Calculated properties

Task: estimate the r2SCAN on HSE06 geometries result for an Al-on-Si substitution complexed with a Ge-on-Si substitution in quartz (silica) in P3$_{2}$21, trigonal (charge 0, spin 1/2, about C1 symmetry, nucleus: O with 1 Si at 1.60 Å and 1 Al at 1.71 Å, 2.63 Å from the atom with the most spin) (remark: HSE06, which gave the structure, may spread the hole too far; in a test radical the isotropic part was over 25% off the all-electron value).
Answer: isotropic ¹⁷O hyperfine coupling a -25.9 MHz and axial ¹⁷O hyperfine coupling b (A∥ = a + 2b) -29.8 MHz